DFT-r2SCAN gives cubic Gd2Ge2O7(110) (remark: may be polar) an E_surf of 1.52 J/m^2.

DFT-r2SCAN predicts that the (031) surface of Pt5Cu2Si (space group Pbam) has an E_surf of 1.72 J/m^2.

DFT-r2SCAN gives tetragonal YCo2B2(116) (space group I4/mmm) (spin-restricted) an E_surf of 2.31 J/m^2.

DFT-r2SCAN gives the (010) surface of InAlS3 (space group Cc) an E_surf of 0.60 J/m^2.